Ti3Co2Ir [P4/mmm]; r2SCAN meta-GGA; formation enthalpy -0.60 eV atom⁻¹
Sc5Ga4 [C2/m]; r2SCAN meta-GGA; formation enthalpy -0.62 eV atom⁻¹
Rb2(PF6)Cl [C2/m]; r2SCAN meta-GGA; formation enthalpy -2.85 eV atom⁻¹
MgBe2TeO6 [C2/c]; r2SCAN meta-GGA; formation enthalpy -2.20 eV atom⁻¹
CaCu4As3 [P4/mmm]; r2SCAN meta-GGA; formation enthalpy -0.35 eV atom⁻¹
RaHg2F8 [I422]; r2SCAN meta-GGA; formation enthalpy -2.04 eV atom⁻¹
FrHg2F7 [Cmmm]; r²SCAN+rVV10; formation enthalpy -1.66 eV atom⁻¹
Ti4GaSnC2 [P-6m2]; r2SCAN meta-GGA; formation enthalpy -0.82 eV atom⁻¹
K2AgCuCl6 [C2/m]; r²SCAN+U+rVV10; formation enthalpy -1.29 eV atom⁻¹
FePtAs6 [C2/m]; r2SCAN meta-GGA; formation enthalpy -0.30 eV atom⁻¹
ZrTiZn [P4/nmm]; r2SCAN meta-GGA; formation enthalpy -0.09 eV atom⁻¹
Tl2Pu2TeSe6 [C2/m]; r²SCAN+rVV10; formation enthalpy -0.97 eV atom⁻¹
Cs5KF6 [C2/m]; r2SCAN meta-GGA; formation enthalpy -2.85 eV atom⁻¹
ZrCrMn [Imma]; r2SCAN meta-GGA; formation enthalpy -0.04 eV atom⁻¹
Ba2Zn2In [C2/m]; r2SCAN meta-GGA; formation enthalpy -0.32 eV atom⁻¹
K2BeSnS4 [I-4]; r²SCAN+rVV10; formation enthalpy -1.11 eV atom⁻¹